Computed values

Q: What does GGA-PBEsol give for Sn hopping along the Cu/TiN coincidence interface (Cu(111) ∥ TiN(111), N-terminated) (domain-matched at 4:3 surface unit cells, 30° twist, TiN carrying strains of -2.4% and -2.4%) (remark: the same calculation in r2SCAN missed its lab check; an idealized interface)?
A: The segregation energy from its most stable site in bulk Cu (negative if bound) is 0.02 eV.

Q: What does r²SCAN give for Bi diffusion along the symmetrical [1-10] tilt boundary (Σ = 3, (111) boundary plane) in face-centred cubic Cu (remark: this method missed its lab check)?
A: The segregation energy from its most stable site in bulk Cu (negative if bound) is 0.03 eV.

Q: What does RPBE give for Ag diffusion along the coincidence interface of Cu(111) with Si-terminated 3C-SiC(111) (matched at 13:9 surface cells, rotated by 13.9°, SiC strained by -1.4% and -1.4%) (remark: the same calculation in r2SCAN missed its lab check; an idealized interface)?
A: The segregation energy from its most stable site in bulk Cu (negative if bound) is -0.12 eV.

Task: estimate the RPBE+D4 result for H diffusion along the coincidence interface of Cu(111) with two sheets of graphene (surface cell ratio 12:13, relative rotation 16.1°, residual graphene strain -1.5% / -1.5%) (remark: the same calculation in r2SCAN missed its lab check; an idealized interface).
Answer: segregation energy from its most stable site in bulk Cu (negative if bound) -0.57 eV